Computed values

Compound	System	Theory	Remark	Electron energy at the peak of the ionisation cross section [eV]
gaseous NMe	name: methylnitrogen	binary-encounter-Bethe (BEB) theory on G0W0 levels//ωB97X-D3(BJ)	not checked against measurements	80
gaseous Sr(C5Me5)	name: (pentamethylcyclopentadienyl)strontium	binary-encounter-Bethe (BEB) theory on G0W0 levels//ωB97X-D3(BJ)	not checked against measurements	62
gaseous Zn(OH)	name: hydroxozinc	binary-encounter-Bethe (BEB) theory on G0W0 levels//ωB97X-D3(BJ)	not checked against measurements	94
gaseous Sb(OH)3	name: trihydroxoantimony	binary-encounter-Bethe (BEB) theory on G0W0 levels//ωB97X-D3(BJ)	not checked against measurements	83
gaseous GeCl2(NH2)	name: amidodichlorogermanium	binary-encounter-Bethe (BEB) theory on G0W0 levels//ωB97X-D3(BJ)	not checked against measurements	68
gaseous C(OH)2	name: dihydroxocarbon	binary-encounter-Bethe (BEB) theory on G0W0 levels//ωB97X-D3(BJ)	not checked against measurements	90
gaseous SnH2(OH2)	name: aquadihydridotin	binary-encounter-Bethe (BEB) theory on G0W0 levels//ωB97X-D3(BJ)	not checked against measurements	56
gaseous MeC≡CMe	name: 2-butyne	binary-encounter-Bethe (BEB) theory on G0W0 levels//ωB97X-D3(BJ)	not checked against measurements	72